First-principles data

r²SCAN gives LaIrSn (Pnma) an unscreened Drude plasma energy of 2.90 eV, a minimum unscreened plasma energy over polarizations of 2.69 eV, an energy of the lowest plasmon mode of 13.44 eV, a total solar absorptance of an opaque surface of 46 %, a daylight transmittance of a 10 nm film of 32 % and a width of the photon-energy range with hyperbolic dispersion of 0.00 eV. r²SCAN predicts that SrRh2Bi2 (P21/m) has an unscreened Drude plasma energy of 3.58 eV, a minimum unscreened plasma energy over polarizations of 2.22 eV, an energy of the lowest plasmon mode of 11.39 eV, a plasmonic figure of merit −ε′/ε″ at 633 nm of 0.32, a total solar absorptance of an opaque surface of 43 % and a daylight transmittance of a 10 nm film of 40 %. r²SCAN gives LaMg6Ga2 (P4/mmm) an unscreened Drude plasma energy of 4.79 eV, an energy of the lowest plasmon mode of 12.05 eV, a plasmonic figure of merit −ε′/ε″ at 633 nm of 0.56, a total solar absorptance of an opaque surface of 28 %, a daylight transmittance of a 10 nm film of 17 % and a width of the photon-energy range with hyperbolic dispersion of 0.00 eV. r²SCAN gives TcTa (Pm3̄m) an unscreened Drude plasma energy of 5.40 eV, an energy of the lowest plasmon mode of 15.76 eV, a total solar absorptance of an opaque surface of 43 %, a daylight transmittance of a 10 nm film of 8 % and a mean imaginary part of the interband dielectric function from 800 to 2500 nm of 8.3. r²SCAN gives Ru₇Sc₄Ge₆ (Im3̄m) an unscreened Drude plasma energy of 2.26 eV, a total solar absorptance of an opaque surface of 45 %, a daylight transmittance of a 10 nm film of 19 % and a mean imaginary part of the interband dielectric function from 800 to 2500 nm of 34. r2SCAN+rVV10 predicts that Sr7Bi3N2 (Cmmm) has an unscreened Drude plasma energy of 1.70 eV, a minimum unscreened plasma energy over polarizations of 1.44 eV, an energy of the lowest plasmon mode of 5.88 eV, a total solar absorptance of an opaque surface of 72 %, a daylight transmittance of a 10 nm film of 56 % and a width of the photon-energy range with hyperbolic dispersion of 0.04 eV. r²SCAN gives V₃Pd₂TeS₆ (P6̄2m) an unscreened Drude plasma energy of 2.24 eV, a minimum unscreened plasma energy over polarizations of 1.37 eV, an energy of the lowest plasmon mode of 21.52 eV, a total solar absorptance of an opaque surface of 54 %, a daylight transmittance of a 10 nm film of 27 % and a width of the photon-energy range with hyperbolic dispersion of 0.00 eV. r²SCAN predicts that BaNi6Ga12 (R-3m) has an unscreened Drude plasma energy of 3.07 eV, an energy of the lowest plasmon mode of 13.82 eV, a plasmonic figure of merit −ε′/ε″ at 633 nm of 0.26, a total solar absorptance of an opaque surface of 37 %, a daylight transmittance of a 10 nm film of 20 % and a width of the photon-energy range with hyperbolic dispersion of 0.00 eV. r²SCAN predicts that Bi₂TiZr₆ (P6̄2m) has an unscreened Drude plasma energy of 1.40 eV, a minimum unscreened plasma energy over polarizations of 1.32 eV, an energy of the lowest plasmon mode of 16.25 eV, a plasmonic figure of merit −ε′/ε″ at 633 nm of 0.08, a total solar absorptance of an opaque surface of 44 % and a daylight transmittance of a 10 nm film of 25 %. r²SCAN predicts that Zn₂Pt₂YSr (P3̄m1) has an unscreened Drude plasma energy of 4.82 eV, a minimum unscreened plasma energy over polarizations of 3.07 eV, an energy of the lowest plasmon mode of 11.97 eV, a plasmonic figure of merit −ε′/ε″ at 633 nm of 0.46, a total solar absorptance of an opaque surface of 41 % and a daylight transmittance of a 10 nm film of 36 %. r²SCAN gives Pd6Au5Bi (Immm) an unscreened Drude plasma energy of 4.59 eV, a minimum unscreened plasma energy over polarizations of 4.05 eV, a plasmonic figure of merit −ε′/ε″ at 633 nm of 0.46, a total solar absorptance of an opaque surface of 35 %, a daylight transmittance of a 10 nm film of 26 % and a width of the photon-energy range with hyperbolic dispersion of 0.00 eV. r²SCAN gives RuCoScSi₂ (I4̄m2) an unscreened Drude plasma energy of 4.78 eV, a minimum unscreened plasma energy over polarizations of 4.15 eV, an energy of the lowest plasmon mode of 18.46 eV, a plasmonic figure of merit −ε′/ε″ at 633 nm of 0.14, a total solar absorptance of an opaque surface of 46 % and a daylight transmittance of a 10 nm film of 32 %.